Calculated properties

formula  case  method  remark  thermodynamic threshold (T = 0 K) [eV]
gas-phase dissociative ionization e⁻ + CrO2Me2 → CrO2Me + CH3⁺ + 2 e⁻  -  PBE0-D3(BJ)//ωB97X-D3(BJ)  not checked against measurements; the double hybrid and the other functionals disagree  12.22
RuF5⁺ + F + 2e⁻ channel in electron ionization of gaseous RuF6  -  PBE0-D3(BJ)//ωB97X-D3(BJ)  not checked against measurements  13.84
electron-impact ion-pair formation from gas-phase CH2FCHF2 giving rearranged CHF2CH2⁺ and F⁻  parent molecule: 1,1,2-trifluoroethane  r²SCAN-D4//ωB97X-D3(BJ)  not checked against measurements  8.86
dissociation of an isolated GeH2(GeH3) molecule into GeH(GeH3) and H⁻ upon capture of a free electron  -  CCSD(T)//ωB97X-D3(BJ)  not checked against measurements  1.78
gas-phase dissociative electron attachment e⁻ + CF2=CFCH=CH2 → CF2CFCHCH⁻ + H  parent molecule: 1,1,2-trifluoro-1,3-butadiene  ωB97M-V//ωB97X-D3(BJ)  not checked against measurements  3.34
dissociative electron ionisation of isolated CoCl2(OH2) (products: CoCl2, H2O⁺, 2 e⁻)  -  r²SCAN-D4//ωB97X-D3(BJ)  not checked against measurements  13.03
gas-phase dissociative ionization e⁻ + YCp → Y⁺ + Cp + 2 e⁻  -  PBE0-D3(BJ)//ωB97X-D3(BJ)  not checked against measurements; a ground state's spin is unsure  10.22
dissociative electron attachment to gas-phase CF3CHO forming HCO⁻ and CF3  parent molecule: trifluoroacetaldehyde  CCSD(T)//ωB97X-D3(BJ)  not checked against measurements  3.22
gas-phase H⁺ formation via e⁻ + CH2=CHCN → H⁺ + CHCHCN + 2e⁻  parent molecule: acrylonitrile  ωB97M-V//ωB97X-D3(BJ)  -  18.29
gas-phase dissociative ionization e⁻ + SiI(OMe) → SiI + OCH3⁺ (rearranged) + 2 e⁻  -  PBE0-D3(BJ)//ωB97X-D3(BJ)  not checked against measurements  11.79
gas-phase electron-impact dissociative ionization e + Si2H3 → SiH2⁺ + SiH + 2e  parent molecule: disilenyl radical  B2GP-PLYP-D3(BJ)//ωB97X-D3(BJ)  not checked against measurements  11.36
gas-phase DEA channel BF3(thf) + e⁻ → BF3⁻ + THF  thf: tetrahydrofuran  ωB97M-V//ωB97X-D3(BJ)  not checked against measurements  1.32
gas-phase ion-pair formation e⁻ + GeCl(OMe) → Ge(OMe)⁺ + Cl⁻ + e⁻  -  B2GP-PLYP-D3(BJ)//ωB97X-D3(BJ)  not checked against measurements  7.17
gas-phase dissociative electron attachment e⁻ + GaMe2(CH2Ph) → GaMe2⁻ + CH2Ph  -  r²SCAN-D4//ωB97X-D3(BJ)  not checked against measurements  1.60
gas-phase electron-impact dissociative ionization e + LaCl2(NCO) → LaCl2⁺ + NCO + 2e  -  B2GP-PLYP-D3(BJ)//ωB97X-D3(BJ)  not checked against measurements  11.26
the gas-phase dissociative ionization e⁻ + Pt(cod) → Pt⁺ + cod + 2 e⁻  cod: 1,5-cyclooctadiene  B2GP-PLYP-D3(BJ)//ωB97X-D3(BJ)  not checked against measurements; includes a large, rough spin-orbit shift  11.66